{"compound": "OH/H-terminated Si(100)-(2×1) (one of each per dimer, all OH on the same side of the dimer row)", "system": "surface Si atom (bonded to H and 2 Si, and to S of the adsorbate; 1.4 Å below the adsorbate-free surface's top heavy atom) beside adsorbed atomic S, adsorption density 0.85 nm⁻²", "method": "HSE06 ΔSCF on r2SCAN+rVV10 geometries", "remark": "its lab check passed, but had no case like this; a bond of the surface opens", "Si 2p3/2 BE (vs. E_vac of the adsorbate-free surface, one-point calibration to experiment) [eV]": 104.55, "ΔBE(Si 2p3/2) vs. the substrate peak [eV]": 0.87}
{"compound": "am-SiO2 with a surface OH concentration of 4.1 per nm²", "system": "Si atom (in C8H11O2Si; bonded to 2 O and C, and to O of the surface) of the adsorbed product of the step O-H* + SiPh(OMe)3 → O-SiPh(OMe)2* + MeOH, adsorption density 0.69 nm⁻²", "method": "HSE06 ΔSCF on r2SCAN+rVV10 geometries", "remark": "its lab check passed, but had no case like this; one small patch, and a learned potential made the glass; the surface is metastable, as it has a lower form; the product may have lower forms", "Si 2p3/2 BE (vs. E_vac of the adsorbate-free surface, one-point calibration to experiment) [eV]": 107.85, "ΔBE(Si 2p3/2) vs. the substrate peak [eV]": -1.06}